Crystal  Space group  Theory  net spin moment [μB/atom]
zinc cadmium copper fluoride ZnCdCu2F8  Cmme  PBE+U  0.17
bismuth iron aluminum oxide Bi2FeAlO6  R-3  DFT-PBEsol  0.50